Computed values

tetragonal MgPd2Pt5 (I4/mmm, #139); r2SCAN; volume per atom 15.1 A^3/atom